Calculated properties

Calculations on Mg diffusion along the Σ3 (112)[1-10] symmetric tilt grain boundary in fcc Rh with RPBE (remark: the same calculation in r2SCAN missed its lab check) yield an E$_a$ along [1-10], with any defect formation energy included of 2.32 eV, an E$_a$ along [11-1], with any defect formation energy included of 2.42 eV, a minimum activation energy over directions, referenced to bulk diffusion of -0.99 eV and a ΔQ + E$_{seg}$ for the direction of lowest activation energy, with ΔQ = Q$_{gb}$ − Q$_{bulk}$ of -1.19 eV.